Computed values

hydroxylated (101) face of α-cristobalite SiO2 with 4.9 OH nm⁻² present as single silanols, band of the Hf-O stretch of OH bonded to Hf (the highest in wavenumber of 3 such; one mode per cell) at the reacting site before the step Hf-O-H* + AlMe3 → Hf-O-AlMe2* + CH4 (earlier: HfCl4 binds at O-H and loses Cl as HCl, then H2O replaces the grafted group's Cl with OH, releasing HCl (three times)), 1.6 nm² surface cell by r2SCAN+rVV10 (remark: such values missed their lab check in r2SCAN+rVV10; less sure, as it couples to atoms that were held) => harmonic wavenumber 702 cm-1, harmonic wavenumber with D in place of H 679 cm-1
reaction SiH2Cl2* → SiHCl2* + H* on Si-terminated MnP-type RhSi(011) (axes b < a < c) precovered with 10.1 F per nm², supercell area of 1.58 nm² by harmonic transition-state theory on optB88-vdW//rev-vdW-DF2 (remark: the same calculation in rev-vdW-DF2 missed its lab check on clean surfaces' barriers; the layer has a lower arrangement that the search missed; the surface itself rearranges; counts from the reactant's rearranged layer; may include a further rebuilding of the surface; any barrier to entering the layer is left out) => log10 of the reaction probability per collision from the gas (300 °C, if the layer doesn't block it) -1.1
α-Al2O3, pair made of Zr replacing Al and Ge replacing Al, charge -1, spin 1/2, about C3 symmetry, nucleus: O with 2 Al at 1.78 to 1.79 Å and 1 Zr at 2.02 Å, 2.63 Å from the atom with the most spin, mean of 3 alike by r2SCAN on HSE06 geometries => quadrupole coupling eQVzz/h of ¹⁷O -3.52 MHz, net spin on the atom (in its Voronoi cell) 0.019 electrons
a Si vacancy near the interface of HfO2/SiO2 on Si(110), 2.8 Å into the Si from interface 1, the upper (110) face of Si against SiO2, at a site bonded to 4 Si by TASK (remark: one site in one model; one charge is only metastable; includes a wider rearrangement of the stack; not converged with the cell's size; the same calculation in HSE06 missed its lab check) => transition level above valence band of Si (+2/+1) -0.12 eV, transition level above valence band of Si (+2/0) -0.44 eV
H_i defect in amorphous In-Si oxide, cation ratio In:Si = 5:1, sample-averaged value by HSE06 (relaxed in HSE06) (remark: a learned potential made the glass; not checked against measurements; the RPA puts such levels lower in energy; some of its traps are shallow in r2SCAN, and may ionise in a larger cell) => transition level below conduction band (+1/-1, between each charge's most stable site) -0.53 eV
ligand-cation channel of electron-impact ionization of SiF3(hmds) vapor, giving rearranged hmds⁺, neutral SiF3 and 2 e⁻, hmds: bis(trimethylsilyl)amido by r2SCAN-D4//ωB97X-D3(BJ) (remark: not checked against measurements) => thermochemical threshold energy at 0 K 10.81 eV
Al3Ir [P63/mmc, No. 194], free-standing (11-20) slab, 1.49 nm thick,, conduction along [0001] at 300 K, 7 atomic planes thick by DFT (r2SCAN) (remark: not checked against measurements) => ballistic conductance per width 3.94 G₀/nm, ballistic conductance per cross-sectional area 0.204 ×10¹⁵ S/m², ratio to the bulk's ballistic conductance per area 0.614, ratio to the bulk's conductivity (at the same constant relaxation time) 0.578
Al2O3/GaN(0001), O atom (bonded to 3 Al at 1.79 to 1.84 Å; 5.2 Å from the defect's centre; 3.1 Å into the amorphous Al2O3 from the interface at the Ga face (0001) of GaN) at an O vacancy (charge +2; 1.1 Å into the amorphous Al2O3 from the interface at the Ga face (0001) of GaN) in a stack by HSE06 ΔSCF (remark: atoms' shifts narrowly missed their lab check; one small model of the interface; the glass has partly ordered; includes a wider rearrangement of the stack) => core-level O 1s binding-energy shift (relative to the mean line inside the amorphous Al2O3 without the defect) 0.60 eV
C [Fd-3m, No. 227], pair made of a Sn substitutional and a B substitutional, C3v-symmetric defect, net charge +1 by RPBE at r2SCAN's lattice => mean distance from B to 3 C neighbours (for the defect's B) 1.530 Å
regular Si-O bond near the interface of SiO2-covered Si0.75Ge0.25(001) strained to the Si lattice constant, 0.6 Å into the Si0.75Ge0.25 from interface 1, total charge 0, reaction: Si-O + HF → Si-F + H-O by r2SCAN + harmonic transition-state theory (remark: one path at one site in one model; only H's modes are counted, with one too many at the saddle; no tunnelling; not checked against measurements) => kinetic isotope effect on the forward rate, hydrogen over deuterium (at 125 °C) 1.5, kinetic isotope effect on the forward rate, hydrogen over deuterium (at 400 °C) 1.3, kinetic isotope effect on the reverse rate, hydrogen over deuterium (at 125 °C) 1.8, kinetic isotope effect on the reverse rate, hydrogen over deuterium (at 400 °C) 1.4
c-In2O3, pair made of Ti replacing In and Mg replacing In, charge +1, spin 1/2, on the In site with 6 O at a mean 2.18 Å and the In site with 6 O at a mean 2.19 Å, about C1 symmetry, nucleus: Mg with 6 O at 2.07 to 2.48 Å, part of the defect, 2.48 Å from the atom with the most spin by r2SCAN on HSE06 geometries (remark: a lower, rearranged state exists) => quadrupole coupling eQVzz/h of ²⁵Mg 7.16 MHz, net spin on the atom (in its Voronoi cell) -0.002 electrons
otherwise Cl-covered Si(001)-2×1, band of the Si-H stretch of SiH bonded to two Cl and Si (one mode per cell) at the reacting site after the step SiHCl3(g) → SiHCl2* + Cl* (at the two atoms of one dimer (bare Si and bare Si)), 2.4 nm² cell by DFT (PBEsol) (remark: the product may have lower forms) => mean length of the stretching bonds 1.493 Å
adsorbed palladium cluster of 5 atoms on single-layer MoTe2, lowest-lying isomer found, unreacted with the support by r2SCAN+rVV10 (remark: this method missed its lab check; this method wrongly makes the bulk metal magnetic) => energy per atom relative to the bulk metal 1.36 eV
gaseous RhCp, name: (cyclopentadienyl)rhodium by binary-encounter-Bethe (BEB) theory on G0W0 levels//ωB97X-D3(BJ) (remark: not checked against measurements) => total electron-impact ionization cross section at 8 eV 0.404 Å², total electron-impact ionization cross section at 10 eV 1.73 Å², total electron-impact ionization cross section at 12 eV 3.34 Å², total electron-impact ionization cross section at 15 eV 5.99 Å², total electron-impact ionization cross section at 20 eV 10.2 Å², total electron-impact ionization cross section at 30 eV 15.8 Å²
bare bixbyite Y2O3(111), surface O atom (bonded to 3 Y, and to Mo of the adsorbate; 0.4 Å above the adsorbate-free surface's top heavy atom) beside reacted MoF6 (split into F5Mo (on O and Y) and F (on Y)), coverage 0.52 per nm² by r2SCAN on r2SCAN+rVV10 geometries (remark: other products may be lower) => Bader charge of O (ground state) -1.07 e
isolated slab with 8 metal-atom layers built from bulk ferroelectric Pca21 HfO2 in the (101) orientation, polar c axis, coverage of 3 HCl per 36 Å² on each face by one-shot HSE06 on r2SCAN+rVV10 orbitals and geometries (remark: not checked against measurements) => energy of the crystal that it was cut from relative to the bulk monoclinic (P21/c) phase 71.9 meV per cation